| Formula | Space group | System | Functional | Remark | Result |
|---|---|---|---|---|---|
| Si(100)-(2×1), with one H on each dimer atom | - | band of the wag of CH2 bonded to C and N (mixed with the umbrella of CH3 bonded to C; 5 modes per cell) at the reacting site after the step Si-H* + Hf(NEt2)4 → Si-Hf(NEt2)3* + HNEt2, 1.2 nm² cell | r2SCAN+rVV10 | the product may have lower forms | ω_harm (intensity-weighted mean) 1371 cm⁻¹; harmonic frequency of the deuterated isotopologue (D replacing H) 1120 cm⁻¹ |
| H2O2* decomposition to 2 OH* on the acetylacetonate-covered Mo(110) surface (2.3 ligands/nm²) | - | 1.75 nm² cell, acac: acetylacetonate | optB88-vdW//rev-vdW-DF2 | the same calculation in rev-vdW-DF2 missed its lab check on clean surfaces' barriers; the layer rearranges into a lower form than its reference; the layer has a lower arrangement that the search missed; no saddle, as the path falls straight to the products; a reactant or product has no intact minimum | maximum of the proposed path's energy profile (separately adsorbed products set to zero) 5.00 eV |
| gas-phase formation of Ru(OOH)Cl3 and HCl from RuCl4 and H2O2 by protonolysis | - | - | transition-state theory with Eckart tunneling on ωB97M-V//ωB97X-D3(BJ) | this method missed its lab check on rates; a ground state's spin is unsure; spin-contaminated; part of the path wasn't followed, so the barrier may be higher | base-10 logarithm of the limiting high-pressure rate constant k_∞ in cm³ molecule⁻¹ s⁻¹ at 100 °C -17.5; base-10 logarithm of the limiting high-pressure rate constant k_∞ in cm³ molecule⁻¹ s⁻¹ at 200 °C -16.8; base-10 logarithm of the limiting high-pressure rate constant k_∞ in cm³ molecule⁻¹ s⁻¹ at 300 °C -16.3; base-10 logarithm of the limiting high-pressure rate constant k_∞ in cm³ molecule⁻¹ s⁻¹ at 400 °C -15.9 |
| amorphous Ga-Zn oxide (Ga:Zn = 2:1) | - | O atom (bonded to 3 Zn; to 1 Ga and 3 Zn without the defect; 2.87 Å from the defect) at an O vacancy with one H 3.0 Å away (charge -1; as H on metal; the missing O was bonded to 2 Ga and 2 Zn; the metals nearest to the vacant site are Ga at 1.1 Å, Ga at 1.7 Å, Zn at 2.5 Å, Ga at 3.2 Å and Zn at 3.4 Å) | LAK on r2SCAN geometries | such values missed their lab check; a learned potential made the glass; metals trap two of the electrons; includes a lasting rearrangement of the glass | C_Q (e²qQ/h) of ¹⁷O 3.68 MHz |
| α-Al2O3(0001), initially bare, with O replaced by 2 Cl at 2.9 per nm² | - | recoil ejection of Cl from the surface, kick along the outward normal to the Cl atom, which has 2 Cl-Al bonds to the surface and lies 0.24 Å below the highest atom, 1.37 nm² cell at 0 K, one trajectory after a recoil of 7.816 eV | r2SCAN molecular dynamics | the fragment may still share charge with the slab where its flight was stopped | out-of-plane kinetic energy of the chlorine atom at 82.37 fs 1.76 eV |
| molybdenum monocarbide | P-6m2 | Ge solute, rich limits set by the pure elements or spontaneous vacancies, ignoring other compounds | RPBE on r2SCAN geometries | the same calculation in r2SCAN missed its lab check; this route is in doubt | equilibrium activation energy for diffusion by the Mo vacancy mechanism, relative to its most stable site (Mo-rich limit) 9.12 eV; equilibrium activation energy for diffusion by the Mo vacancy mechanism, relative to its most stable site (C-rich limit) 8.02 eV |
| fluorinated rutile SnO2(110), with 9.3 F per nm² | - | reaction Sn* + F* + HBr(g) → SnBr* + HF(g) at a top Sn atom (originally bonded to 5 O and 1 F), 1.29 nm² cell | r2SCAN+rVV10 | not checked against measurements; sensitive to the slab's thickness | reaction energy for uptake of the ligand -0.37 eV |
| cobalt disilicide | Fm-3m | freestanding 1.13 nm thick membrane with (110) surface orientation, made, 6 atomic layers, with 5 H atoms/nm² adsorbed in an ordered layer on the top face, 300 K, current along [1-10] | DFT-r2SCAN | not checked against measurements | ballistic conductance per unit width at E − E_F = -0.2 eV 8.23 G₀/nm; ballistic conductance per unit width at E − E_F = -0.1 eV 9.15 G₀/nm; ballistic conductance per unit width at E − E_F = +0.1 eV 9.89 G₀/nm; ballistic conductance per unit width at E − E_F = +0.2 eV 8.89 G₀/nm |
| ferroelectric orthorhombic hafnium(IV) oxide | - | Mg replacing Hf next to an O monovacancy, charge -1, spin 1/2, on the O site with 3 Hf at a mean 2.10 Å, about C1 symmetry | PBEsol on HSE06 geometries | the electron may be partly the host's own | net spin magnetization summed over all Hf sites 0.50 electrons; net spin magnetization summed over all Mg sites 0.12 electrons; net spin magnetization summed over all O sites 0.38 electrons |
| zinc-blende gallium monoarsenide | - | O replacing As next to an interstitial H atom, charge +1, spin 1/2, about Cs symmetry, nucleus: O with 1 H at 0.99 Å and 2 Ga at 2.02 to 2.03 Å, part of the defect, 3.24 Å from the atom with the most spin | r2SCAN on HSE06 geometries | this charge is never the stable one | C_Q(¹⁷O) 6.85 MHz; local spin population from Voronoi analysis 0.064 electrons |
| amorphous In-Ga-Zn oxide (In:Ga:Zn = 2:1:2) | - | O atom (bonded to 1 In, 1 Ga and 1 Zn; 3.58 Å from the defect) at interstitial H (charge -1; as a hydroxyl; nearest metals In at 2.6 Å, In at 2.7 Å, Ga at 2.7 Å, In at 2.8 Å and In at 3.0 Å) | HSE06 on r2SCAN geometries | such values missed their lab check; a learned potential made the glass; it may ionize in a larger cell; metals trap two of the electrons, and in HSE06 such forms are almost never as stable as charge +1; includes a lasting rearrangement of the glass | C_Q (e²qQ/h) of ¹⁷O 6.29 MHz |
| Si2N2O in non-crystalline form | - | reaction Si-N + CH3OH → Si-OCH3 + H-N of one molecule with one Si-N bond, at one 1.74 Å bond picked for a low product, with the attacked Si bonded to 1 O and 3 N, and the leaving N to 3 Si at angles of 115° and 121° to the bond, before the molecule comes | r2SCAN+rVV10 | a learned potential made the glass | net charge on the attacked Si by Bader partitioning 3.10 e; Bader charge on the leaving N atom -2.29 e |
| calcium difluoride | Fm-3m | Ag replacing Ca | DFT-HSE06 | this charge state isn't settled | closest silver–fluorine distance, charge state +2 2.17 Å; off-center displacement of Ag (charge state +2) 0.00 Å; closest silver–fluorine distance, charge state +1 2.12 Å; off-center displacement of Ag (charge state +1) 0.00 Å; closest silver–fluorine distance, charge state 0 2.18 Å; off-center displacement of Ag (charge state 0) 0.00 Å |
| InAs(110) surface without adsorbates | - | recoil ejection of As from the surface, kick along the outward normal to the As atom, which has 3 As-In bonds to the surface and is outermost, 1.57 nm² cell at 0 K | r2SCAN+rVV10 on r2SCAN geometries | not checked against measurements | rigid dissociation energy for loss of neutral As (no atoms relaxed) 5.21 eV |
| wurtzite ZnO | P63mc | S on O's site, in its lowest form at each charge | DD-r2SCAN | not checked against measurements | defect relaxation volume for q = 0 12.0 Å³; strain derivative of the formation energy in charge state 0 under tensile biaxial strain in the (001) plane -110 meV/%; strain derivative of the defect formation energy under uniaxial tension along [100], charge state 0 -30 meV/% |
| aluminium | Fm-3m | kink on the close-packed B-type step (triangular microfacet) on the (111) surface, unreconstructed, from the vicinal (9 11 5) surface with kinks 7.1 Å apart and terraces 8.2 Å wide | RPBE on rescaled PBEsol geometries | the same calculation in r2SCAN+rVV10 missed its lab check; not converged with the slab's thickness or the k-mesh | kink creation energy 71 meV; average distance between independent, thermally generated kinks as estimated at 25 °C 2.5 nm; average distance between independent, thermally generated kinks as estimated at 200 °C 1.1 nm; average distance between independent, thermally generated kinks as estimated at 400 °C 0.76 nm |
| Al(CH3)2Cl* dissociation to Al(CH3)Cl* and CH3* on Al–Co-terminated CoAl(110) with an adlayer of 14.3 Al atoms nm⁻² | - | 0.91 nm² cell | rev-vdW-DF2 | this method missed its lab check on clean surfaces' barriers | transition-state energy relative to the gas-phase reactant -1.56 eV |
| Mg+Ta co-substituted rocksalt GaN (cation-site fractions: 8.33% Mg, 4.17% Ta) | - | stress-free, one quasi-random Ga42Mg4Ta2N48 cell | r2SCAN+rVV10 | not checked against measurements | lattice parameter a 4.234 Å |
| organosilicate glass (SiCOH) with one methyl group to three Si (modelled as Si30C10O55H30) | - | reaction Si-CH3 + H2S → Si-SH + CH4 of one molecule with one Si-CH3 bond, at one 1.84 Å bond picked as typical, with the attacked Si bonded to 3 O and 1 C, and the leaving C to 3 H and 1 Si at angles of 107°, 113° and 114° to the bond | r2SCAN on r2SCAN+rVV10 geometries | not checked against measurements; the glass is a bond-switching model | relative energy ΔE of the reactant complex (free gas + empty glass = 0) -0.19 eV |
| germanium-I | - | Mn on a lattice site, at the measured lattice, charge -1, spin 2, about Cs symmetry, nucleus: Ge with 4 Ge at 2.43 to 2.46 Å, 4.01 Å from the atom with the most spin, mean of 2 alike | r2SCAN on HSE06 geometries | the isotropic part lacks core polarization | ⁷³Ge Fermi contact hyperfine interaction -4.84 MHz; ⁷³Ge axial hyperfine parameter b (defined by A∥ = a + 2b) -0.17 MHz |
| Ti diffusion along the Σ7 (21-30)[0001] symmetric tilt grain boundary in hcp Ru | - | - | DFT-r2SCAN | this method missed its lab check; may depend on the cell's width | activation enthalpy of diffusion in the [0001] direction, including any defect formation enthalpy 2.78 eV; change in diffusion activation energy from bulk to boundary (direction of lowest activation energy) -2.28 eV; effective boundary activation energy with segregation, Q_gb + E_seg, minus the bulk activation energy (lowest-Q direction) -3.25 eV |
| clean (101)-oriented anatase-type TiO2 surface | - | surface O atom (bonded to 2 Ti, and to Al of the adsorbate; 0.1 Å above the adsorbate-free surface's top heavy atom; one of 2 alike) beside the adsorbed product of the step AlMe2* → AlMe* + Me* (earlier: AlMe3 monomer dissociates at its bond to Me), coverage 0.86 per nm² | PBEsol ΔSCF on r2SCAN+rVV10 geometries | its lab check passed, but had no case like this; the product may have lower forms | O 1s BE (vs. E_vac of the adsorbate-free surface, one-point calibration to experiment) 535.96 eV; XPS chemical shift of O 1s from the substrate component 0.29 eV |
| wurtzite gallium mononitride | P6_3mc | interstitial Mo atom, charge +4, atom: Mo with 5 N at 1.75 to 2.26 Å and 5 Ga at 2.44 to 2.63 Å, part of the defect | PBEsol ΔSCF on r2SCAN geometries | such values missed their lab check, which had only other elements; less sure, as charge may have moved towards the hole | ΔE_B(Mo 3d) relative to Mo_Ga (q = +3) -0.92 eV |
| cubic zinc monoselenide | - | Se monovacancy next to an interstitial H atom, charge -1, C2v symmetry | HSE06 at r2SCAN's lattice | the cell may be too small | ⟨d(H–Zn)⟩ (defect H, 2 neighbors, 64-site cell, 1 k-point) 1.732 Å |